tetragonal As2O5; r2SCAN meta-GGA (remark: signs depend on the cell's orientation); bare electronic contribution to r41: 0.00 pm/V
cubic CuAl5Se8 in F-43m, no. 216; r2SCAN meta-GGA; rms vibrational amplitude of copper along a single axis at T = 298 K: 0.110 angstrom; rms vibrational amplitude of aluminum along a single axis at T = 298 K: 0.095 angstrom; rms vibrational amplitude of selenium along a single axis at T = 298 K: 0.084 angstrom